{"compound": "O vacancy with 2 Al in place of Zr and Hf beside it near the interface of orthorhombic Hf0.5Zr0.5O2(100) on amorphous SiO2", "system": "within orthorhombic-phase Hf0.5Zr0.5O2 at a distance of 0.7 Å from interface 1", "method": "HSE06", "remark": "one site in one model", "net spin magnetic moment in charge state -2 [μB]": 0.00}
{"compound": "C", "space_group": "Fd-3m", "system": "Ga on C's site, net spin 2 μB at charge +1 and 1 μB at charge 0", "method": "HSE06", "(+1/0) thermodynamic transition level above the valence band edge [eV]": 0.09, "(+1/0) thermodynamic transition level below the conduction band edge [eV]": 5.20}
{"compound": "a-InGaZnO4 at a low density of 4.75 g/cm³", "system": "O atom (bonded to 4 Zn; 3.66 Å from the defect) at an O vacancy holding one H (charge -1; as H on metal; the missing O was bonded to 1 In and 3 Zn; nearest metals Zn at 1.7 Å, In at 2.0 Å, Zn at 2.3 Å, Zn at 3.1 Å and Zn at 3.2 Å)", "method": "r²SCAN", "remark": "such values missed their lab check; a learned potential made the glass; it may ionize in a larger cell; metals trap two of the electrons, and in HSE06 such forms are almost never as stable as charge +1", "C_Q(¹⁷O) [MHz]": -2.64, "asymmetry parameter η of the electric field gradient tensor": 0.30}
{"compound": "alpha-Al2O3", "space_group": "R-3c", "system": "interstitial P", "method": "r²SCAN with HSE06 band edges", "remark": "a lower state may be missing; not converged with the cell's size; an unsure finite-size correction", "zero-phonon line (ZPL) for electron capture at q = +4 [eV]": 5.83, "relaxation energy for electron capture in charge state +4 [eV]": 2.65, "mean phonon energy ħω for electron capture at q = +4 [meV]": 79, "classical NMP barrier (e⁻ capture, initial charge state +4) [eV]": 0.96, "luminescence band width at room temperature for capture of an electron by the defect with charge +4 [eV]": 1.13}
{"compound": "the gas-phase reaction cyclo[C(CH(CH3)2)CH2CH2C(CH3)CHCH] → cyclo[C(CH(CH3)2)CHCH2C(CH2)CHCH] + H2", "method": "PBE0-D3(BJ)", "remark": "not checked against measurements", "reaction enthalpy at 298 K [kJ/mol]": 130.2, "Δ_rS(298 K, 1 bar) [J/(mol K)]": 123}
{"compound": "gas-phase reaction Mo(MeCp)(CO)2(NO) + Si(OH)4 → Mo(OSi(OH)3)(CO)2(NO) + MeCpH", "system": "second reactant: a molecular model of a silanol, in a model with no Si-H; surface modeled: silica; MeCpH: 1-methylcyclopentadiene", "method": "ωB97M-V//ωB97X-D3(BJ)", "remark": "not checked against measurements; the saddle lies below the separated products; another of the model's groups binds in the highest saddle, which may lie too low; part of the path wasn't followed, so the barrier may be higher", "enthalpy of activation at 298 K (singlet pathway, from separated reactants) [kJ/mol]": 108.3}
{"compound": "gas-phase reaction Si2Cl6 + HF → Si(SiCl3)FCl2 + HCl", "method": "PBE0-D3(BJ)", "magnitude of the imaginary frequency at the transition state [cm⁻¹]": 438, "F···H separation in the TS structure for the bond undergoing scission [Å]": 1.099, "Si···Cl separation in the TS structure for the bond undergoing scission [Å]": 2.421, "d(Cl-H) of the forming bond in the transition state [Å]": 1.587, "d(Si-F) of the forming bond in the transition state [Å]": 1.856}
{"compound": "B–O bond scission by F⁻(aq) in the B(OH)F–OSi(OH)3 cluster model of borosilicate glass", "system": "microsolvated by 3 extra waters, 1 mol/L etchant, associative route", "method": "PBE0-D3(BJ)/SMD//B3LYP-D4", "remark": "this method missed its lab check; the change with temperature is unreliable; rough, as its top isn't a saddle", "log10 of the reaction rate per bond in 1/s from the Eyring equation at 80 °C with 1 M etchant": -0.7}
{"compound": "β-silicon nitride", "system": "hydrogen–titanium complex (H(i)–Ti(Si)), charge 0, spin 1/2, about Cs symmetry, nucleus: Si with 4 N at 1.67 to 1.74 Å, 3.2 Å from the atom with the most spin", "method": "r²SCAN on HSE06 geometries", "remark": "the isotropic part lacks core polarization", "isotropic HFCC of ²⁹Si [MHz]": -35.9, "²⁹Si dipolar hyperfine coupling T (A∥ = a_iso + 2T) [MHz]": -1.97}
{"compound": "Σ3 [1-10] asymmetric tilt grain boundary with (110)/(114) boundary planes in fcc Au", "method": "GGA-PBEsol", "remark": "not checked against measurements", "work of separation, W_sep [J m-2]": 2.09}
{"compound": "Ru(10-15) slab with adsorbed cyclo[C(C(CH)(CH2))CCHC(CH3)CHCH]", "method": "r²SCAN+rVV10//rev-vdW-DF2", "remark": "the same calculation in rev-vdW-DF2 missed its lab check", "formation energy relative to CH4(g) and H2(g) [eV]": 7.88}
{"compound": "aqueous cleavage of the Si-O bond of Si(OH)-O at a corner of the cage Si4O6, whose other corners bear H (a cluster model of SiO2) by acid hydrolysis with H3O⁺", "system": "microsolvated by 3 extra waters, 1 mol/L etchant, associative route", "method": "ωB97M-V/SMD//B3LYP-D4", "remark": "this method missed its lab check; probably too high, as the hydronium must stay beside the bond", "G_rel of the reactant complex (RC) at 25 °C, with the infinitely separated reactants set to zero [kJ/mol]": 32.8, "activation free energy from the separated reactants to the first transition state (Si–O bond formation) at 25 °C [kJ/mol]": 67.4, "free energy ΔG of the reaction intermediate referenced to infinitely separated reactants (adduct, 25 °C) [kJ/mol]": 59.7, "ΔG‡ of TS2 (Si–O scission with 2 H transfers, 25 °C) measured from the separated reactants [kJ/mol]": 67.9, "free energy of the product complex with respect to the isolated reactants at 25 °C [kJ/mol]": -19.7}
{"compound": "a-Ga-Zn-O (cation ratio Ga:Zn = 2:1)", "system": "O atom (neighbours Ga at 1.86 Å (which has 4 O), Zn at 1.97 Å (4 O), Zn at 2.09 Å (5 O); H at 2.10 Å; 2.09 Å from the defect) at an O vacancy holding two H (charge +1; as two H on metals; the missing O was bonded to 2 Ga and 2 Zn; nearest metals Ga at 2.2 Å, Zn at 2.4 Å, Ga at 2.4 Å, Zn at 2.6 Å and Ga at 3.6 Å)", "method": "HSE06 on r²SCAN geometries", "remark": "a learned potential made the glass; this form is never the stable one in HSE06", "¹⁷O isotropic hyperfine coupling constant [MHz]": -43.0, "smallest-magnitude principal component of the oxygen-17 hyperfine interaction [MHz]": -13.0, "intermediate-magnitude principal value of the ¹⁷O hyperfine tensor [MHz]": -14.0, "¹⁷O HFC tensor principal value of greatest magnitude [MHz]": -102}
{"compound": "amorphous 5:1:3 indium-gallium-zinc oxide", "system": "O atom (bonded to 4 In; 3.73 Å from the defect) at an O vacancy (charge 0; the missing O was bonded to 4 In; nearest metals In at 1.8 Å, In at 2.2 Å, In at 2.3 Å, In at 2.5 Å and In at 3.7 Å)", "method": "r²SCAN", "remark": "such values missed their lab check; a learned potential made the glass", "C_Q(¹⁷O) [MHz]": 0.85, "asymmetry parameter η of the electric field gradient tensor": 0.66}
{"compound": "ZrNi2Si2", "space_group": "I4/mmm", "system": "r2SCAN structure", "method": "PBEsol + Boltzmann transport with a constant mean free path", "remark": "the same calculation in r2SCAN missed its lab check", "apparent carrier concentration from the magnitude of the mean Hall coefficient at 295 K [×10²² cm⁻³]": 8.73, "Hall mobility μ_H at 295 K per nanometer of mean free path [cm² V⁻¹ s⁻¹]": 0.742}
{"compound": "amorphous In-Ga-Zn oxide (In:Ga:Zn = 2:1:1)", "system": "Ga atom (bonded to 4 O; 3.23 Å from the defect) at interstitial H (charge -1; as a hydroxyl; nearest metals Zn at 2.4 Å, Zn at 2.5 Å, In at 2.6 Å, In at 2.8 Å and In at 3.0 Å)", "method": "r²SCAN", "remark": "such values missed their lab check; a learned potential made the glass; metals trap two of the electrons, and in HSE06 such forms are almost never as stable as charge +1", "⁷¹Ga QCC (C_Q) [MHz]": 18.2, "asymmetry parameter η of the electric field gradient tensor": 0.19}